DFT results

r2SCAN+rVV10 predicts that bis(bis(trimethylsilyl)amido)germanium adsorbed on α-cristobalite SiO2(101) with 4.9 single silanols per nm² (coverage 0.61 per nm², intact) has a deformation energy of the surface of 0.13 eV, a deformation energy of the adsorbate of 0.05 eV, an interaction energy of the deformed adsorbate and surface of -1.07 eV and a nonlocal dispersion term of the adsorption energy of -0.64 eV.